Relaxed structures from a DFT study of Bi on C's site in B4C (Cm)

They can include metastable forms and reference structures, such as a clean host or a free molecule. Learned potentials proposed many of the starting structures, and made any amorphous part.

A periodic cell (B96BiC23, charge +4, atomic moments summing to 0.9 μB), relaxed in r2SCAN with forces of up to 0.21 eV/Å left:
120
Lattice="-4.8622 0 8.8409 -8.7521 -5.594 -0.0004 8.7521 -5.594 0.0004" pbc="T T T"
B -0.033 -5.606 0.002
B 0.018 -0.038 -0.001
B 0.85 -9.783 0.499
B 0.829 -7.059 0.488
B -3.502 -7.019 0.511
B 5.283 -6.932 0.509
B 5.267 -4.282 0.514
B -3.506 -4.239 0.51
B 0.866 -4.18 0.535
B 0.894 -1.46 0.541
B -1.989 -9.355 1.326
B -1.995 -7.561 1.336
B 2.318 -6.486 1.331
B -6.41 -4.712 1.348
B -0.576 -10.305 1.431
B -4.954 -7.595 1.416
B 3.833 -7.419 1.427
B -6.342 -6.538 1.369
B -0.603 -6.539 1.444
B 2.379 -4.72 1.353
B 3.817 -3.797 1.421
B -2.011 -3.698 1.368
B -4.951 -3.622 1.409
B -1.986 -1.877 1.351
B -0.591 -4.708 1.459
B -0.552 -0.92 1.453
B 2.403 -8.286 1.901
B -3.448 -7.272 2.195
B -3.491 -3.983 2.223
B 0.891 -6.973 2.288
B 5.342 -6.923 2.3
B -7.847 -4.256 2.288
B 5.345 -4.296 2.269
B 0.947 -4.181 2.289
B 0.973 -1.451 2.294
B -2.496 -8.505 2.79
B -6.901 -5.624 2.838
B 1.817 -5.593 2.826
B -2.515 -2.743 2.808
B -4.353 -8.534 2.905
B -8.721 -5.652 2.948
B 0.017 -5.578 2.941
C 1.333 -8.399 3.042
B -4.324 -2.697 2.978
C 5.474 -5.61 3.133
C 1.087 -2.82 3.116
B -0.127 -8.471 3.318
Bi -4.001 -5.648 3.393
B 4.136 -5.575 3.637
B -0.247 -2.801 3.626
C -1.43 -8.44 4.017
C -6.003 -5.611 4.144
C 2.778 -5.624 4.089
C -1.599 -2.805 4.105
C -5.067 -8.442 4.399
B -11.148 -5.613 4.438
C -9.421 -5.63 4.424
C -0.63 -5.611 4.439
B 1.961 -2.83 4.437
B -6.751 -2.809 4.502
C -5.037 -2.79 4.453
B -2.231 -5.636 4.647
B -1.485 -9.78 4.931
B -1.445 -7.121 4.947
B -5.942 -6.976 4.962
B 2.847 -6.955 4.985
B -5.918 -4.268 4.983
B 2.832 -4.264 4.959
B -1.51 -4.136 4.995
B -1.535 -1.451 4.975
B -2.965 -10.282 5.85
B -4.406 -9.328 5.77
B -4.418 -7.536 5.768
B -8.774 -6.531 5.795
B 0.005 -6.52 5.793
B -8.761 -4.727 5.784
B -0.009 -4.708 5.799
B -4.403 -3.713 5.802
B -4.392 -1.903 5.803
B -7.362 -7.521 5.87
B 1.403 -7.493 5.881
B -2.958 -6.581 5.891
B -2.968 -4.701 5.908
B -7.36 -3.722 5.878
B 1.4 -3.736 5.876
B -2.975 -0.915 5.878
B -1.435 -7.058 6.704
B -5.85 -6.997 6.703
B 2.913 -4.253 6.703
B -10.2 -4.193 6.691
B -5.844 -4.239 6.72
B -1.453 -4.187 6.727
B -5.836 -1.39 6.724
B -1.464 -1.445 6.715
B -4.985 -8.421 7.21
B -9.341 -5.618 7.231
B -0.591 -5.621 7.22
B -4.964 -2.814 7.241
B -6.769 -8.427 7.329
B -11.13 -5.605 7.331
B -2.386 -5.632 7.349
B -6.764 -2.811 7.34
C -1.335 -8.415 7.52
C -5.743 -5.621 7.527
C 3.055 -5.616 7.535
C -1.348 -2.826 7.527
B -2.713 -8.437 7.882
B -7.09 -5.63 7.997
B 1.701 -5.59 7.962
B -2.69 -2.813 8
C -4.024 -8.422 8.494
C 0.363 -5.615 8.486
C -4.023 -2.818 8.534
C -8.419 -5.616 8.55
C -7.498 -8.438 8.801
B -0.459 -8.374 8.796
C -11.861 -5.602 8.819
C -3.154 -5.631 8.81
B -0.482 -2.859 8.826
C -7.505 -2.792 8.817

A periodic cell (B96BiC23, charge -2, atomic moments summing to 0.7 μB), relaxed in r2SCAN with forces of up to 0.45 eV/Å left:
120
Lattice="-4.8622 0 8.8409 -8.7521 -5.594 -0.0004 8.7521 -5.594 0.0004" pbc="T T T"
B -4.344 -8.408 0.004
B -4.348 -2.795 0.001
B 0.92 -9.744 0.434
B 0.926 -1.454 0.432
B 0.855 -7.023 0.521
B 5.265 -6.96 0.528
B 0.855 -4.177 0.52
B 5.268 -4.241 0.53
B -3.5 -6.95 0.567
B -3.497 -4.246 0.563
B -0.529 -10.259 1.302
B -6.307 -6.513 1.253
B -6.308 -4.689 1.251
B -1.983 -1.913 1.343
B -0.528 -0.945 1.301
B -1.982 -9.295 1.35
B -4.925 -7.517 1.412
B -1.997 -7.496 1.358
B 3.808 -7.477 1.423
B -0.589 -6.506 1.441
B 2.37 -6.5 1.359
B -0.587 -4.693 1.439
B 2.371 -4.704 1.357
B -4.926 -3.682 1.414
B -1.998 -3.71 1.362
B 3.808 -3.721 1.428
B 1.029 -9.743 2.145
B 1.032 -1.46 2.144
B -3.447 -6.991 2.29
B 0.922 -7.03 2.286
B 5.317 -6.968 2.269
B -3.447 -4.21 2.289
B 0.922 -4.173 2.285
B 5.317 -4.234 2.271
B -8.544 -5.604 2.493
B -6.832 -5.601 2.652
B -2.569 -8.39 2.794
B 1.827 -5.6 2.808
B -2.568 -2.808 2.792
B -4.368 -8.42 2.895
B 0.018 -5.601 2.911
B -4.368 -2.783 2.895
C 5.386 -5.604 3.043
C 1.005 -8.443 3.096
C -3.319 -5.601 3.111
C 1.01 -2.762 3.096
B -0.347 -8.493 3.642
B -4.655 -5.6 3.596
B -0.339 -2.715 3.638
B 4.165 -5.604 3.788
C -1.696 -8.334 4.119
C -6.01 -5.601 4.063
C 2.748 -5.599 4.117
C -1.688 -2.859 4.116
C -5.103 -8.408 4.385
B 1.906 -8.407 4.43
B -2.446 -5.599 4.433
C -0.704 -5.6 4.406
C -5.105 -2.792 4.384
B 1.909 -2.796 4.43
Bi -9.046 -5.592 4.467
B 6.078 -5.604 4.467
B -1.861 -9.639 5.018
B -5.939 -6.974 4.957
B -1.573 -7.003 4.952
B 2.765 -6.961 4.952
B -5.937 -4.229 4.956
B -1.573 -4.196 4.952
B 2.771 -4.239 4.953
B -1.85 -1.555 5.021
B -3.17 -10.319 5.848
B -4.482 -9.291 5.762
B -4.418 -7.502 5.755
B -0.062 -6.502 5.778
B -0.061 -4.704 5.778
B -4.418 -3.701 5.755
B -4.483 -1.911 5.755
B -3.171 -0.886 5.845
B 1.362 -7.49 5.874
B -3.005 -6.504 5.867
B -3.004 -4.692 5.866
B 1.364 -3.712 5.876
B -7.294 -7.554 5.967
B -7.293 -3.649 5.971
B -8.404 -6.46 6.428
B -8.401 -4.748 6.426
B -5.784 -6.964 6.711
B -1.489 -7.014 6.705
B 2.876 -6.98 6.696
B -10.168 -4.163 6.673
B -5.782 -4.237 6.711
B -1.488 -4.187 6.705
B 2.877 -4.221 6.698
B -1.411 -1.445 6.675
B -4.957 -8.393 7.201
B -0.619 -5.6 7.224
B -4.954 -2.807 7.199
B -11.218 -5.607 7.295
B -2.424 -5.601 7.341
B -6.717 -8.421 7.366
B -6.715 -2.78 7.367
C -1.324 -8.376 7.525
B -9.523 -5.599 7.455
C -5.823 -5.601 7.512
C 3.026 -5.602 7.477
C -1.318 -2.828 7.528
B -7.394 -5.602 7.579
B -2.663 -8.402 7.969
B 1.689 -5.598 7.972
B -2.659 -2.798 7.965
C -4.001 -8.371 8.468
C 0.357 -5.599 8.499
C -3.998 -2.828 8.465
C -11.87 -5.596 8.745
C -8.493 -5.601 8.671
C -7.478 -8.384 8.836
B -4.966 -5.601 8.831
C -3.165 -5.6 8.823
B 3.917 -5.601 8.757
C -7.479 -2.815 8.833

A periodic cell (B252BiC62, charge +1), relaxed in r2SCAN with forces of up to 0.18 eV/Å left:
315
Lattice="1.4589 0 13.2618 -10.6971 -8.391 -4.4211 10.6971 -8.391 4.4211" pbc="T T T"
B -8.214 -9.3 -3.23
B -8.215 -7.482 -3.23
B -5.366 -9.762 -2.168
B -5.366 -7.019 -2.168
B -10.428 -8.391 -2.078
B -8.735 -8.391 -1.828
B -4.497 -11.182 -1.639
B -4.497 -5.599 -1.639
B -6.299 -11.178 -1.54
B -6.299 -5.604 -1.54
C -5.252 -8.391 -1.335
B -2.209 -11.181 -0.858
B -2.209 -5.601 -0.858
B -6.59 -8.391 -0.844
C -3.547 -11.187 -0.351
C -7.957 -8.391 -0.39
C -3.547 -5.596 -0.351
C -2.631 -13.977 -0.033
B -4.371 -8.391 -0.018
C -2.638 -8.391 -0.038
C -2.631 -2.805 -0.033
B 0.879 -12.618 0.509
B -3.494 -12.543 0.515
B -7.904 -9.755 0.51
B -3.498 -9.827 0.51
B 0.873 -9.752 0.525
B -7.904 -7.027 0.51
B -3.499 -6.955 0.509
B 0.873 -7.031 0.525
B -3.494 -4.239 0.515
B 0.879 -4.164 0.509
B -0.497 -15.831 1.211
B -0.496 -0.952 1.211
B -1.961 -14.878 1.309
B -1.984 -13.077 1.334
B 2.387 -12.094 1.339
B -6.374 -10.282 1.323
B 2.381 -10.29 1.348
B -1.991 -9.291 1.332
B -1.991 -7.491 1.332
B -6.374 -6.499 1.323
B 2.382 -6.491 1.347
B 2.386 -4.688 1.339
B -1.983 -3.705 1.334
B -1.961 -1.904 1.309
B -0.566 -12.095 1.421
B -0.57 -10.28 1.428
B -4.945 -9.299 1.412
B -4.945 -7.483 1.412
B -0.569 -6.503 1.428
B -0.567 -4.688 1.421
B 1.072 -15.318 2.077
B 1.073 -1.464 2.077
B -3.419 -12.559 2.265
B 0.939 -12.616 2.265
B 5.325 -12.568 2.268
B -7.797 -9.772 2.27
B -3.426 -9.813 2.257
B 0.948 -9.767 2.272
B 5.319 -9.814 2.289
B -7.797 -7.01 2.27
B -3.427 -6.969 2.257
B 0.948 -7.015 2.272
B 5.319 -6.968 2.289
B -3.419 -4.223 2.264
B 0.939 -4.166 2.265
B 5.326 -4.214 2.268
B -2.537 -13.977 2.783
B 1.822 -11.194 2.787
B -2.552 -8.391 2.776
B 6.202 -8.391 2.802
B 1.822 -5.588 2.787
B -2.537 -2.805 2.783
B 0.026 -11.19 2.902
B -4.347 -8.391 2.879
B 4.403 -8.391 2.921
B 0.026 -5.593 2.902
C 1.052 -14.038 3.057
C -3.284 -11.184 3.086
C 5.457 -11.197 3.1
C -7.697 -8.391 3.089
C 1.084 -8.391 3.099
C -3.284 -5.598 3.086
C 5.457 -5.585 3.1
C 1.052 -2.744 3.057
B 8.505 -8.391 3.531
B -0.294 -13.942 3.559
B -4.626 -11.194 3.56
B 4.114 -11.187 3.571
B -9.028 -8.391 3.613
B -0.261 -8.391 3.567
B -4.625 -5.588 3.561
B 4.114 -5.595 3.571
B -0.294 -2.84 3.558
C -1.625 -13.935 4.112
C -5.964 -11.199 4.062
C 2.774 -11.186 4.073
C -1.602 -8.391 4.064
C 7.176 -8.391 4.074
C -5.964 -5.583 4.062
C 2.773 -5.596 4.073
C -1.625 -2.847 4.112
B 1.922 -13.988 4.41
C 3.664 -13.99 4.375
B -2.429 -11.168 4.415
C -0.691 -11.177 4.395
B 6.333 -11.191 4.415
B -6.798 -8.391 4.391
C -5.064 -8.391 4.359
B 1.955 -8.391 4.419
C 3.687 -8.391 4.403
B -2.429 -5.614 4.415
C -0.691 -5.605 4.395
B 6.333 -5.591 4.415
B 1.922 -2.794 4.41
C 3.664 -2.792 4.375
B -1.556 -12.578 4.949
B 2.821 -12.547 4.928
B -5.915 -9.829 4.908
B 2.828 -9.827 4.943
B 7.214 -9.751 4.937
B -1.548 -9.742 4.935
B -5.915 -6.953 4.908
B -1.548 -7.04 4.935
B 2.827 -6.955 4.943
B 7.214 -7.031 4.937
B -1.556 -4.204 4.949
B 2.821 -4.235 4.928
B 4.334 -13.083 5.747
B -4.406 -9.287 5.725
B -4.406 -7.495 5.726
B 4.335 -3.698 5.747
B 1.385 -13.051 5.849
B -0.043 -12.073 5.768
B 5.763 -12.1 5.841
B -2.991 -10.265 5.841
B -0.039 -10.277 5.759
B 5.769 -10.281 5.847
B -7.358 -9.308 5.815
B 1.384 -9.298 5.849
B 4.341 -9.292 5.766
B -7.359 -7.475 5.816
B 1.384 -7.484 5.849
B 4.34 -7.49 5.767
B -2.991 -6.517 5.841
B -0.039 -6.504 5.758
B 5.769 -6.502 5.847
B -0.043 -4.709 5.768
B 5.763 -4.683 5.841
B 1.385 -3.731 5.848
B 1.388 -14.834 5.932
B -3 -12.079 5.855
B -3 -4.703 5.855
B 1.388 -1.947 5.932
B -0.061 -15.689 6.097
B -0.06 -1.091 6.095
B -5.83 -9.815 6.65
B -5.83 -6.967 6.65
B -1.483 -12.588 6.696
B 2.912 -12.547 6.682
B -1.475 -9.755 6.684
B 2.9 -9.811 6.691
B 7.295 -9.764 6.689
B -1.475 -7.027 6.684
B 2.899 -6.971 6.691
B 7.295 -7.018 6.689
B -1.483 -4.194 6.696
B 2.912 -4.234 6.682
B 3.787 -13.976 7.197
B -0.602 -11.172 7.206
B -6.736 -8.391 7.24
B -4.958 -8.391 7.168
B 3.768 -8.391 7.213
B -0.602 -5.609 7.206
B 3.786 -2.805 7.197
B 2.003 -13.952 7.334
B -2.395 -11.175 7.316
B 6.36 -11.185 7.319
B 1.975 -8.391 7.321
B -2.394 -5.608 7.316
B 6.359 -5.598 7.319
B 2.003 -2.83 7.334
C -5.684 -11.176 7.489
C 3.032 -11.183 7.513
C -1.335 -8.391 7.513
C 7.353 -8.391 7.518
C -5.685 -5.606 7.489
C 3.032 -5.599 7.513
C -1.392 -13.925 7.572
C -1.392 -2.857 7.572
B 1.687 -11.177 7.99
B -2.68 -8.391 7.972
B 6.009 -8.391 7.982
B 1.687 -5.605 7.99
C 0.347 -11.177 8.493
C -4.02 -8.391 8.47
C 4.692 -8.391 8.523
C 0.347 -5.606 8.493
B -9.168 -8.391 8.677
C -7.434 -8.391 8.682
Bi 10.349 -8.393 8.661
C 1.252 -13.965 8.807
B -4.824 -11.193 8.812
C -3.103 -11.189 8.806
B 3.895 -11.185 8.837
C 5.631 -11.18 8.819
B -0.476 -8.391 8.836
C 1.256 -8.391 8.815
B -4.824 -5.589 8.812
C -3.103 -5.592 8.806
B 3.895 -5.597 8.837
C 5.631 -5.602 8.819
C 1.252 -2.817 8.806
B -0.485 -13.96 8.852
B 8.085 -8.391 8.939
B -0.485 -2.822 8.852
B -3.954 -9.753 9.338
B -3.955 -7.029 9.338
B 0.392 -15.398 9.37
B -3.981 -12.628 9.364
B 4.772 -12.619 9.355
B 0.389 -12.53 9.36
B 0.396 -9.822 9.361
B 4.751 -9.752 9.376
B 0.396 -6.96 9.361
B 4.752 -7.03 9.376
B 0.389 -4.252 9.36
B -3.981 -4.154 9.364
B 4.771 -4.163 9.355
B 0.391 -1.384 9.37
B 8.967 -9.967 9.499
B 8.967 -6.815 9.501
B 1.908 -14.868 10.164
B 1.897 -13.072 10.163
B -2.47 -12.085 10.18
B 6.276 -12.088 10.189
B -5.384 -10.286 10.217
B -2.464 -10.286 10.177
B 6.234 -10.294 10.218
B 1.9 -9.291 10.184
B 1.9 -7.49 10.184
B -5.384 -6.496 10.217
B -2.464 -6.496 10.177
B 6.234 -6.488 10.218
B -2.471 -4.696 10.18
B 6.275 -4.693 10.189
B 1.897 -3.71 10.163
B 1.908 -1.913 10.164
B -1.056 -14.877 10.274
B -1.048 -13.062 10.282
B 3.32 -12.1 10.262
B 3.311 -10.286 10.275
B -1.046 -9.299 10.268
B -1.047 -7.483 10.268
B 3.311 -6.497 10.275
B 3.32 -4.683 10.263
B -1.047 -3.721 10.282
B -1.056 -1.906 10.274
B 7.613 -9.303 10.355
B 7.612 -7.479 10.355
B 0.466 -15.387 11.089
B 4.839 -12.614 11.103
B 0.468 -12.548 11.107
B 0.465 -9.81 11.11
B 4.813 -9.769 11.128
B 0.465 -6.972 11.11
B 4.812 -7.013 11.127
B 0.469 -4.234 11.107
B 4.838 -4.168 11.103
B 0.465 -1.395 11.088
B 9.124 -9.848 11.218
B 9.123 -6.933 11.219
B 1.346 -13.965 11.601
B 5.691 -11.193 11.644
B 1.338 -8.391 11.63
B 5.69 -5.59 11.644
B 1.346 -2.817 11.601
B -0.448 -13.974 11.741
B 3.903 -11.196 11.745
B -0.457 -8.391 11.737
B 3.902 -5.587 11.745
B -0.448 -2.808 11.741
B 8.243 -8.391 11.827
B 10.048 -8.391 11.751
C 0.596 -11.181 11.937
C 0.596 -5.601 11.937
C 4.955 -8.391 11.954
B 3.663 -13.934 12.342
B 3.663 -2.847 12.341
B 3.613 -8.391 12.426
B 7.97 -11.216 12.47
B 7.97 -5.566 12.47
C 2.326 -13.933 12.846
C 2.326 -2.85 12.846
C 6.626 -11.178 12.938
C 2.276 -8.391 12.928
C 6.626 -5.604 12.938
C 11.034 -8.391 12.991
C 3.191 -11.188 13.238
C 3.191 -5.594 13.238
B 1.462 -11.183 13.257
B 5.815 -8.391 13.285
C 7.539 -8.391 13.28
B 1.461 -5.6 13.257
B 2.424 -15.323 13.622
B 2.424 -1.46 13.622
B 6.689 -9.826 13.808
B 6.689 -6.957 13.808
B 8.211 -9.296 14.619
B 8.211 -7.486 14.62
B 5.273 -13.082 14.675
B 5.256 -9.299 14.717
B 5.255 -7.483 14.717
B 5.273 -3.7 14.675
C 11.295 -8.391 16.274

A periodic cell (B252BiC62, charge -1), relaxed in r2SCAN with forces of up to 0.16 eV/Å left:
315
Lattice="1.4589 0 13.2618 -10.6971 -8.391 -4.4211 10.6971 -8.391 4.4211" pbc="T T T"
B -8.229 -9.299 -3.202
B -8.231 -7.481 -3.202
B -5.367 -9.765 -2.167
B -5.367 -7.016 -2.165
B -8.752 -8.391 -1.794
B -4.499 -11.186 -1.644
B -4.498 -5.596 -1.64
B -6.299 -11.184 -1.538
B -6.295 -5.596 -1.539
C -5.246 -8.39 -1.337
B -2.213 -11.19 -0.861
B -2.209 -5.588 -0.856
B -6.583 -8.398 -0.837
C -3.552 -11.181 -0.356
C -7.939 -8.391 -0.374
C -3.547 -5.589 -0.35
C -2.639 -13.973 -0.038
B -0.003 -11.184 0
B -4.367 -8.387 -0.018
C -2.636 -8.39 -0.037
B 0 -5.6 0.006
C -2.631 -2.803 -0.026
B 0.948 -15.329 0.392
B 0.948 -1.456 0.398
B 0.869 -12.623 0.519
B -3.506 -12.539 0.507
B -7.904 -9.757 0.525
B -3.5 -9.823 0.51
B 0.867 -9.752 0.531
B -7.854 -7.015 0.522
B -3.488 -6.953 0.507
B 0.87 -7.032 0.534
B -3.495 -4.232 0.521
B 0.876 -4.163 0.52
B -0.504 -15.844 1.262
B -1.971 -14.873 1.317
B -1.997 -13.071 1.326
B 2.376 -12.098 1.348
B -6.374 -10.282 1.326
B -1.993 -9.29 1.333
B -1.987 -7.491 1.334
B -6.324 -6.466 1.318
B 2.382 -4.689 1.346
B -1.985 -3.7 1.344
B -1.967 -1.9 1.319
B -0.507 -0.943 1.262
B -0.577 -12.093 1.425
B -0.575 -10.28 1.432
B 2.373 -10.293 1.354
B -4.946 -9.293 1.412
B -4.927 -7.471 1.408
B -0.569 -6.502 1.437
B 2.377 -6.491 1.355
B -0.569 -4.686 1.431
B 1.049 -15.329 2.109
B 1.056 -1.456 2.122
B 0.925 -12.621 2.278
B 5.325 -12.564 2.266
B -3.439 -12.549 2.253
B -7.785 -9.753 2.279
B -3.432 -9.807 2.258
B 0.94 -9.768 2.277
B 5.311 -9.814 2.291
B -7.685 -7.008 2.274
B -3.42 -6.966 2.257
B 0.944 -7.013 2.28
B 5.315 -6.968 2.285
B -3.421 -4.213 2.27
B 0.937 -4.163 2.276
B 5.326 -4.218 2.26
B -2.562 -13.954 2.766
B 1.812 -11.196 2.794
B -2.555 -8.388 2.777
B 6.194 -8.391 2.801
B 1.82 -5.588 2.794
B -2.538 -2.793 2.79
B 0.015 -11.19 2.904
B -4.355 -8.385 2.881
B 4.395 -8.389 2.922
B 0.024 -5.587 2.908
C 1.018 -14.033 3.086
C -3.298 -11.176 3.086
C 5.453 -11.196 3.105
C -7.725 -8.374 3.082
C 1.078 -8.392 3.104
C -3.281 -5.594 3.085
C 5.452 -5.586 3.095
C 1.046 -2.756 3.077
B -9.239 -8.296 3.196
B 8.498 -8.389 3.536
B -0.339 -13.983 3.616
B -4.636 -11.19 3.571
B 4.111 -11.189 3.584
B -0.267 -8.388 3.573
B -4.616 -5.585 3.577
B 4.112 -5.597 3.574
B -0.295 -2.752 3.605
C -1.7 -13.894 4.099
C -5.97 -11.196 4.073
C 2.767 -11.181 4.076
C -1.608 -8.386 4.069
C 7.167 -8.387 4.073
C -5.949 -5.581 4.078
C 2.774 -5.601 4.079
C -1.632 -2.815 4.121
B 1.927 -13.99 4.422
C 3.674 -13.978 4.37
B -2.442 -11.157 4.419
C -0.701 -11.17 4.396
B 6.335 -11.186 4.417
B -6.869 -8.395 4.387
C -5.088 -8.389 4.361
B 1.949 -8.391 4.426
C 3.681 -8.39 4.407
B -2.427 -5.601 4.418
C -0.693 -5.598 4.4
B 6.325 -5.588 4.411
B 1.919 -2.798 4.425
C 3.661 -2.794 4.379
B -1.576 -12.565 4.943
B 2.827 -12.545 4.931
B -5.933 -9.816 4.911
B 2.824 -9.825 4.949
B -1.556 -9.737 4.94
B 7.212 -9.747 4.939
B -5.935 -6.964 4.911
B -1.555 -7.034 4.938
B 2.823 -6.957 4.95
B 7.206 -7.025 4.935
B 2.824 -4.24 4.935
B -1.554 -4.181 4.953
B 4.349 -13.061 5.74
B -4.419 -9.282 5.731
B -4.421 -7.495 5.73
B 4.333 -3.696 5.747
B -0.048 -12.08 5.766
B 5.765 -12.084 5.84
B -3.001 -10.26 5.847
B -0.045 -10.279 5.759
B 5.767 -10.277 5.846
B -7.377 -9.308 5.825
B 4.34 -9.29 5.77
B -7.377 -7.479 5.825
B 4.337 -7.489 5.77
B -3 -6.513 5.841
B -0.046 -6.504 5.763
B 5.758 -6.496 5.842
B -0.044 -4.708 5.773
B 5.752 -4.678 5.834
B 1.391 -13.068 5.854
B -3.01 -12.075 5.862
B 1.381 -9.298 5.855
B 1.38 -7.484 5.856
B -3.002 -4.696 5.858
B 1.396 -3.746 5.859
B 1.385 -1.978 5.948
B 1.473 -14.858 5.959
B -0.023 -1.078 6.141
B 0.427 -16.089 6.429
B -1.483 -12.596 6.694
B 2.918 -12.548 6.687
B -5.842 -9.811 6.653
B -1.481 -9.756 6.687
B 2.9 -9.809 6.696
B 7.284 -9.758 6.686
B -5.844 -6.971 6.655
B -1.484 -7.026 6.687
B 2.898 -6.972 6.697
B 7.279 -7.009 6.681
B -1.486 -4.192 6.702
B 2.916 -4.235 6.689
B 10.931 -8.407 6.871
B 3.832 -13.961 7.192
B -0.606 -11.177 7.205
B -4.97 -8.391 7.174
B 3.777 -8.391 7.221
B -0.609 -5.61 7.21
B 3.787 -2.8 7.2
B 2.047 -13.955 7.341
B -2.399 -11.179 7.318
B 6.355 -11.178 7.322
B -6.751 -8.393 7.254
B 1.977 -8.391 7.325
B -2.402 -5.607 7.316
B 6.34 -5.593 7.31
B 2.008 -2.829 7.346
C -1.353 -13.959 7.524
C -5.695 -11.174 7.495
C 3.029 -11.18 7.517
C -1.342 -8.391 7.518
C 7.338 -8.383 7.483
C -5.698 -5.608 7.498
C 3.025 -5.601 7.519
C -1.395 -2.864 7.577
B 1.683 -11.192 7.987
B -2.69 -8.393 7.971
B 1.68 -5.592 7.991
B 6.047 -8.389 8.072
C 0.345 -11.183 8.493
C -4.027 -8.391 8.475
C 4.69 -8.392 8.538
C 0.341 -5.604 8.499
B -9.183 -8.392 8.715
C -7.446 -8.392 8.707
B -0.479 -13.98 8.836
C 1.268 -13.987 8.813
B -4.831 -11.196 8.815
C -3.109 -11.194 8.805
B 3.885 -11.187 8.845
C 5.619 -11.181 8.826
B -0.479 -8.392 8.839
C 1.253 -8.393 8.818
Bi 10.372 -8.151 8.815
B -4.834 -5.589 8.818
C -3.111 -5.59 8.807
B 3.88 -5.596 8.847
C 5.611 -5.598 8.822
C 1.253 -2.813 8.822
B 8.022 -8.371 8.933
B -0.485 -2.819 8.861
B -3.962 -9.755 9.34
B -3.962 -7.028 9.343
B 0.386 -15.435 9.377
B -3.974 -12.637 9.351
B 4.767 -12.62 9.365
B 0.392 -12.548 9.354
B 0.391 -9.828 9.362
B 4.734 -9.753 9.385
B 0.391 -6.959 9.364
B 4.723 -7.031 9.386
B -3.985 -4.15 9.362
B 0.387 -4.247 9.37
B 4.758 -4.16 9.364
B 0.394 -1.374 9.389
B 8.977 -9.901 9.484
B 8.789 -6.789 9.468
B 1.898 -14.88 10.174
B 1.893 -13.084 10.171
B -2.471 -12.088 10.174
B 6.266 -12.089 10.198
B -5.392 -10.287 10.225
B -2.469 -10.289 10.175
B 6.225 -10.3 10.216
B 1.893 -9.294 10.187
B 1.891 -7.491 10.188
B -5.393 -6.497 10.228
B -2.469 -6.494 10.178
B 6.2 -6.491 10.218
B -2.474 -4.695 10.18
B 6.261 -4.691 10.192
B 1.89 -3.708 10.179
B 1.899 -1.914 10.179
B -1.06 -14.879 10.268
B -1.049 -13.068 10.268
B 3.312 -12.106 10.27
B 3.301 -10.292 10.282
B -1.052 -9.301 10.268
B 7.578 -9.295 10.335
B -1.052 -7.484 10.27
B 7.53 -7.509 10.339
B 3.294 -6.49 10.285
B 3.307 -4.681 10.275
B -1.051 -3.723 10.289
B -1.059 -1.912 10.284
B 0.457 -15.392 11.098
B 0.462 -12.554 11.104
B 4.829 -12.616 11.111
B 0.46 -9.814 11.111
B 4.804 -9.771 11.132
B 0.459 -6.974 11.113
B 4.791 -7.009 11.136
B 9.271 -6.961 11.114
B 0.463 -4.236 11.118
B 4.829 -4.167 11.111
B 0.459 -1.402 11.107
B 9.13 -9.85 11.207
B 1.335 -13.97 11.61
B 5.682 -11.194 11.648
B 1.332 -8.393 11.632
B 5.687 -5.59 11.647
B 1.339 -2.819 11.62
B -0.458 -13.973 11.737
B -0.46 -8.394 11.737
B 3.896 -11.199 11.752
B 8.205 -8.377 11.805
B 3.896 -5.585 11.757
B -0.453 -2.813 11.752
C 0.593 -11.185 11.939
B 9.932 -8.434 11.855
C 0.596 -5.607 11.946
C 4.943 -8.392 11.957
B 3.648 -13.952 12.35
B 3.604 -8.392 12.43
B 8.001 -5.655 12.404
B 3.653 -2.832 12.353
B 7.966 -11.185 12.452
C 2.314 -13.943 12.863
C 6.623 -11.175 12.938
C 2.268 -8.391 12.932
C 6.658 -5.611 12.923
C 2.32 -2.843 12.869
C 11.002 -8.418 13.042
C 3.184 -11.19 13.245
C 3.186 -5.594 13.247
B 5.804 -8.39 13.289
C 7.524 -8.392 13.272
B 6.682 -9.822 13.81
B 6.686 -6.96 13.804
B 8.206 -9.299 14.621
B 8.206 -7.491 14.617
B 5.27 -13.08 14.68
B 5.247 -9.299 14.72
B 5.249 -7.481 14.718
B 5.275 -3.707 14.673
C 11.292 -8.395 16.3
